{"formula": "orthorhombic Hf2TiN", "sg": "Immm", "xc": "r²SCAN", "remark": "metallic, and in good metals electrons carry most of the heat", "carrier thermal conductivity at 300 K according to the Wiedemann–Franz law [W/m-K]": 26, "B/G": 1.85, "longitudinal wave velocity [km s⁻¹]": 5.17, "transverse wave speed c_T [km s⁻¹]": 2.89, "Debye sound velocity v_D [km s⁻¹]": 3.22, "θ_Debye [K]": 379, "lower limit of lattice thermal conductivity [W/m-K]": 0.95}
{"formula": "TiGaAl2", "sg": "I4/mmm", "xc": "r²SCAN", "remark": "metallic, and in good metals electrons carry most of the heat", "carrier thermal conductivity at 300 K according to the Wiedemann–Franz law [W/m-K]": 74, "B/G": 1.25, "longitudinal wave velocity [km s⁻¹]": 7.24, "transverse wave speed c_T [km s⁻¹]": 4.50, "Debye sound velocity v_D [km s⁻¹]": 4.96, "θ_Debye [K]": 591, "lower limit of lattice thermal conductivity [W/m-K]": 1.4}